Calculated properties

According to r2SCAN, MoGaO3 (No. 11) (remark: not the ground state) has a mean distance from Ga to its 5 nearest neighbours of 1.942 Å.